DFT results

r²SCAN gives the (010) surface of orthorhombic CoSe2 [Pnnm] (14.3 Å film) a density of states within about 0.2 eV of the Fermi level of 0.485 states/eV per atom.